Calculated properties

| crystal | symmetry | case | functional | remark | result |
|---|---|---|---|---|---|
| CsHSO4 | P21/c | -0.5% biaxial strain in the (100) plane | HSE06@PBE | - | theoretical lowest direct bandgap 7.211 eV |
| HgSnSeTe | No. 25 | - | DFT (r2SCAN) | - | density of states within about 0.2 eV of the Fermi energy 0.185 states/eV per atom; mean Fermi speed 7.179 10⁵ m/s |
| 2H-MoTe2 | No. 194 | - | r2SCAN+rVV10 | - | directionally averaged hole effective mass (harmonic mean) 1.348 m₀ |
| Ru2Co3Cu5 | P-6m2 | - | PET-OMat-S (machine-learned potential) | - | formation energy per atom 0.1 eV per atom |
| Mo2WSi6 | No. 21 | +1.5% biaxial (010) strain at constant perpendicular cell length | rSCAN | doubtful: so small a gap may close between the k-points | theoretical band gap 0.0 eV |
| Mo2W2S3Se5 | No. 156 | -3% biaxial (0001) strain at constant perpendicular cell length | HSE06@PBE | - | theoretical lowest direct bandgap 1.953 eV |
| zinc blende BN | - | - | DFT (r2SCAN) | - | directionally averaged hole effective mass (harmonic mean) 0.503 m₀ |
| NiTiGe half-Heusler | - | - | rSCAN | - | average volume per atom 15 Å3/atom |